Compound  System  Functional  Remark  Result
the reaction CH3C(C)CH2* → CH3CC* + CH2* on Al-terminated Al3Ta(110)  -  r2SCAN+rVV10//rev-vdW-DF2  not checked against measurements  reaction energy for separately adsorbed reactants and products 0.48 eV
otherwise clean Si0.5Ge0.5(001)(2×1) of an unrelaxed epilayer lattice-locked to silicon, −2.0% biaxial strain  reaction BH* → B* + H* (decomposition of an adsorbed fragment; the group's H moves to a surface Ge atom that is bonded to its site) bridging neighbouring atoms of two dimers in one row (Si and Si), surface supercell of 2.36 nm²  HSE06-D3(BJ)//r2SCAN+rVV10  not checked against measurements; one random arrangement of the alloy; the reference surface relaxed to a lower form; the surface rearranged as it relaxed  reaction energy ΔE 0.78 eV